| Crystal | Symmetry | Functional | Volume [Å³ per atom] |
|---|---|---|---|
| YAlN2 | P4/mmm | PBEsol | 12 |